r2SCAN+rVV10 predicts that a film of cubic BaZrO3(110) on cubic HfO2(110), coincidence cell 2 has a W_sep of 2.46 J/m2, a minimum atom–atom distance between film and substrate of 1.99 Å and an interfacial dipole of -0.0365 eV.

r2SCAN+rVV10 predicts that Fd-3m HfW2(110) on F-43m BeSe(110) (remark: this method failed a lab check: work of separation) has a W_sep of 2.15 J/m2.

r2SCAN+rVV10 gives a film of γ-Bi2MoO6(110) on cubic GaAs(100), coincidence cell 2 a W_sep of 0.767 J/m2, a minimum atom–atom distance between film and substrate of 1.96 Å and an interfacial dipole of -0.773 eV.

r2SCAN+rVV10 predicts that a film of cubic LaP(100) on cubic GeTe(100) has a W_sep of 1.11 J/m2, a minimum atom–atom distance between film and substrate of 2.50 Å and an interfacial dipole of -1.18 eV.